* amorphous In-Ga-Zn oxide (In:Ga:Zn = 4:1:1), O atom (bonded to 3 In; 3.60 Å from the defect) at interstitial H (charge -1; as a hydroxyl; nearest metals In at 2.3 Å, Zn at 2.4 Å, In at 2.6 Å, In at 2.7 Å and In at 3.4 Å): r2SCAN (remark: such values missed their lab check; a learned potential made the glass; it may ionize in a larger cell; metals trap two of the electrons, and in HSE06 such forms are almost never as stable as charge +1; includes a lasting rearrangement of the glass) oxygen-17 quadrupolar coupling C_Q 5.63 MHz, asymmetry parameter η of the electric field gradient tensor 0.31
* the reaction MoF5(g) + 5/2 chd(g) → Mo(s) + 5/2 C6H6(g) + 5 HF(g), chd: 1,3-cyclohexadiene: r2SCAN+rVV10//rev-vdW-DF2 (remark: this method missed its lab check, putting depositions too far uphill) electronic contribution to the reaction energy 0.53 eV, free energy change of the reaction at 200 °C, 1 bar of each gas -1.94 eV, free energy change of the reaction at 300 °C, 1 bar of each gas -2.42 eV, free energy change of the reaction at 400 °C, 1 bar of each gas -2.91 eV
* perovskite CaTiO3 with 4 Y for Ca and 4 Al for Ti in 8 formula units, one quasi-random cell, stress-free, space group P1: r2SCAN+rVV10 (remark: not checked against measurements) mean aluminum–ligand distance 1.915 Å, smallest nearest-neighbor distance around Al 1.887 Å, effective number of neighbours coordinating aluminum 6, maximum Al displacement from the ideal position 0.03 Å, maximum O displacement from the ideal position 0.58 Å
* a-SiO2 with a surface OH coverage of 4.1 per nm², tricarbonyl(1,3-cyclohexadiene)ruthenium adsorbed on a full inhibitor layer of trimethoxy(propyl)silane (bound by Si(nPr)(OMe)3 + H* → SiC5H13O2* + CH4O; 2.8 per nm²), less one molecule per cell,, 1.45 nm² supercell, gas pressure 10 Pa: transition-state theory on HSE06-D3(BJ)//r2SCAN+rVV10 (remark: not checked against measurements; one patch of a glass that a learned potential made; the slab has a lower form; with estimated vibrations) log₁₀ of the equilibrium fractional surface coverage of the undissociated molecule at 250 °C, reactions excluded -7.6